compound	space group	case	functional	remark	result
Pbcn-phase HfO2 with Te substituting 6.25% of the cations	-	fully relaxed Hf30Te2O64 supercell, one special quasi-random structure	PBEsol	not checked against measurements	ΔE relative to the polar Pca2_1 phase 66.8 meV per formula unit
amorphous HfO2 on amorphous InGaZnO4	-	O atom (bonded to 1 Al at 1.82 Å, 1 Ga at 1.90 Å and 1 In at 2.27 Å; bonded to the added Al; 6.5 Å into the amorphous InGaZnO4 from the interface) at Al on Ga's site with added H (charge +1; 6.1 Å into the amorphous InGaZnO4 from the interface) in a stack	r²SCAN ΔSCF on HSE06 geometries	atoms' shifts narrowly missed their lab check; one small model of the interface	O 1s CLS vs. the same atom with the defect absent 0.44 eV
H-passivated Si(100)-2×1 with each dimer atom bonded to one H	-	full inhibitor layer of acetic acid (bound by AcOH + H* → C2H3O2* + H2), grafting density 6.8 molecules/nm², 1.18 nm² simulation cell	r²SCAN+rVV10	this method missed its lab check on layers' densities and losses; this layer may not form	mean per-molecule reaction energy (ΔE) -0.75 eV; reaction energy of re-inserting the least stable molecule into the layer -0.79 eV
AlN	P63mc	Te_N at the (0001) I1 stacking fault, net charge +1 e	r2SCAN	-	Bader charge on Te at the site closest to the fault plane -1.60 e; shortest interatomic distance from Te at the site adjacent to the fault plane (closest site) 2.401 Å; Bader charge of Te far from the fault -1.61 e; nearest-neighbor distance of Te far from the fault 2.398 Å
the aqueous reaction NH3 + Ga(OH)2(NHGa(OH)2(H2O))(H2O) → Ga(OH)2(NH2)(H2O) + Ga(OH)2(NH2)(H2O)	-	undissociated molecules at 1 mol/L in pure water, no explicit solvent	r²SCAN-D4/SMD//B3LYP-D4	checked against only a few measurements	free-energy change ΔG from reactants to products at 25 °C -49.0 kJ mol⁻¹
InGaZnO4	P2/m	interstitial Ga, Ga and Zn ordered in rows, charge +2, spin 1/2, about Cs symmetry, nucleus: Zn with 5 O at 1.93 to 2.14 Å, 4.81 Å from the atom with the most spin, mean of 2 alike	HSE06	this charge is never the stable one	integrated spin magnetization in the atom's Voronoi volume 0.005 electrons; s contribution to the site's PAW-sphere spin magnetisation 0.002 electrons; atomic p spin population ρ_p (PAW sphere) 0.001 electrons; atomic d spin population ρ_d (PAW sphere) 0.001 electrons
wurtzite-type AlN with calcium substituted on 8.33% and hafnium on 8.33% of the cation sites	-	(0001) growth plane, -2% biaxial strain, one quasi-random Al40Ca4Hf4N48 simulation cell, free of domain walls	LDA	not checked against measurements	piezoelectric tensor component e33 1.41 C m⁻²; piezoelectric tensor component e31 -0.77 C m⁻²; piezoelectric tensor component e15 -0.54 C m⁻²; e31,f -1.32 C m⁻²
amorphous Al2O3 with 7.2 OH per nm²	-	reaction O-H* + Ru(EtCp)2 → O-Ru(EtCp)* + EtCpH (Ru(EtCp)2 = bis(ethylcyclopentadienyl)ruthenium), 1.11 nm² cell, gas at 10 Pa	transition-state theory on optB88-vdW//r²SCAN+rVV10	not checked against measurements; one patch of a glass that a learned potential made; the slab has a lower form	activation energy from the local Arrhenius slope for gaseous product desorption at 250 °C 1.10 eV; common logarithm of k_des in s⁻¹ for the volatile product at 250 °C 9.6
m-HfO2 (100) slab in vacuum (P21/c, 8 cation layers)	-	adsorbate-free	r²SCAN+rVV10	this method missed its lab check	relative change in interlayer spacing from the bulk value for cation layers 1 and 2 (layer 1 at the surface, mean of the two faces) -2.2 %; relative change in interlayer spacing from the bulk value for cation layers 2 and 3 (layer 1 at the surface, mean of the two faces) 0.2 %; relative change in interlayer spacing from the bulk value for cation layers 3 and 4 (layer 1 at the surface, mean of the two faces) -0.1 %; relative change in interlayer spacing from the bulk value for cation layers 4 and 5 (layer 1 at the surface, mean of the two faces) 0.1 %
gas-phase EI fragmentation pathway P(NCO)3 + e⁻ → [P(NCO)2]⁺ + NCO + 2e⁻	-	-	B2GP-PLYP-D3(BJ)//ωB97X-D3(BJ)	not checked against measurements	0 K thermochemical limit for the reaction 11.48 eV
free-standing ZrO2 slab (parent phase: tetragonal P42/nmc, orientation: (110), cation layers: 4)	-	Miller indices referred to a 3.6 × 3.6 × 5.2 Å cell, 2 H2O adsorbed per 26 Å² surface cell on each side	HSE06 on r²SCAN+rVV10 geometries	this method missed its lab check; sensitive to the arrangement of H; the k-mesh can miss a band edge	ionisation potential from the bulk valence band maximum averaged over the two faces 6.69 eV
gaseous OsMe3⁺	-	triplet, cation of: trimethylosmium	B2GP-PLYP-D3(BJ)//ωB97X-D3(BJ)	the singlet is spin-contaminated, so the true gap is probably about twice this	electronic energy difference (singlet minus triplet) 0.33 eV